Calculated properties

Q: What does r²SCAN give for ordered Cs0.2K0.8H (space group C2/m, monoclinic) (-0.5% biaxial strain in the (001) plane)?
A: The E_strained − E_unstrained is 0.110 meV per atom and the average in-plane normal stress (+ tensile, − compressive) is -0.146 GPa.